DFT results

compound, space group, functional, remark, "E_mix (ref. BaSrTi₂O₆ and BaCaTi₂O₆, both P4mm) [meV atom⁻¹]"
Ti₄CaSrBa₂O₁₂, "I4mm, no. 107", rigid-ion Morse (force field), doubtful: the cell and its end members may not have kept one structure, 1.691